Calculated properties

1. CdHgZnSe3 in #9: CAM-B3LYP (remark: doubtful: it includes the strain energy of another functional's geometry) Cd2ZnSe3–Hg2ZnSe3 mixing energy (Imm2 endmembers as reference) 0.343 meV/atom